DFT results

## KNbS3 (P21/m)
r²SCAN + spin-orbit coupling results
valence spin splitting: 0.00 meV
valence spin splitting coefficient α: 0.00 eV Å
conduction spin splitting: 0.00 meV
conduction spin splitting coefficient α: 0.00 eV Å

## Ba2Au4Zn3Sn (P-4m2)
r2SCAN results
colour CIELAB (L*): 85
colour CIELAB (a*): 0.00
colour CIELAB (b*): 0.00
colour CIELAB (C*): 1

## Pd12AuBi3 (P4/mmm)
r2SCAN results
volume: 16.8 Å³/atom

## PtAu2Sb6 (P-31m), recoil-free γ-ray resonance absorption by antimony-121
r²SCAN+rVV10 results
isomer shift against InSb (Sb): -1.91 mm/s
quadrupole coupling (Sb): -2.04 mm/s
field gradient Vzz (Sb): 4.65 ×10²¹ V/m²
field gradient's asymmetry (Sb): 0.58